First-principles data

- Mg2SeBr2 [C2/m]: PBEsol+D3(BJ) average volume per atom 22.7 Å^3/atom
- CsCuSe4 [P212121], neutral Cu interstitial, 48-atom cell, from the pure elements: HSE06 (remark: doubtful: it includes the strain energy of another functional's geometry) E_form 1.00 eV